{"compound": "tetragonal WB", "method": "LDA", "E_f [eV per atom]": -0.43, "measured": "formation enthalpy -66.1 kJ/mol (tetragonal, 298 K)"}
{"compound": "ScInN2", "space_group": "C2/m", "system": "(010) surface, 4.9 Å film", "method": "PBE", "workfunction [eV]": 4.07}
{"compound": "SrFe2O3(100) slab", "space_group": "Cmmm", "system": "3.8 Å thick film", "method": "PBEsol", "calculated band gap [eV]": 0.00}
{"compound": "β-MgCl2", "system": "sheet, number of layers: 4", "method": "rev-vdW-DF2", "ionisation energy [eV]": 8.17}